Simulation summary

compound	system	functional	remark	result
Ga2O3 in the amorphous phase	O atom (of those within 4 Å) whose 1s level changes most at interstitial H (charge -1)	r2SCAN ΔSCF	not checked against measurements; a learned potential made the glass; some sites aren't minima in HSE06; some sites include a lasting rearrangement of the glass; most sites probably have a lower form	1-standard-deviation spread of the O 1s XPS chemical shift over 33 sites 0.47 eV
amorphous In-Zn oxide (In:Zn = 1:3)	O atom (of those within 4 Å) whose 1s level changes most at an O vacancy holding one H (charge -1; with two electrons trapped on metals)	LAK ΔSCF on r2SCAN geometries	not checked against measurements; a learned potential made the glass; most sites may ionize in a larger cell; some sites aren't minima in HSE06; some sites include a lasting rearrangement of the glass; most sites are probably less stable than at charge +1	1-standard-deviation spread of the O 1s XPS chemical shift over 27 sites 0.57 eV